First-principles data

When Gd2NiRh (Fm-3m) is calculated with r2SCAN, the formation energy is -0.51 eV per atom.